Calculated properties

According to DFT (PBEsol), the band of the antisymmetric Ge-H stretch of GeH2 bonded to Ge and Si (one mode per cell) at the reacting site after the step Ge2H6(g) → Ge2H5* + H* (at neighbouring atoms of two dimers in one row (bare Si and bare Si)) on silicon (001) (clean, 2x1 reconstruction) (computational cell 2.4 nm² in area) (remark: not checked against measurements; the product may have lower forms; rough, from few k-points) has an IR intensity per cell summed over both in-plane directions of 74 km/mol.